DFT results

Within DFT (PBEsol), orthorhombic ZrP2S6 in No. 43 (-2.4% biaxial strain in the (100) plane) (remark: doubtful) is found to have a mean electron mass of 2.11 m_e.